crystal & space group & case & functional & formation energy [eV] \\
\hline
PtPdCu6 & P4/mmm & neutral Pd vacancy, 32-atom cell, from the pure elements & PET-OMat-S (machine-learned potential) & 1.81 \\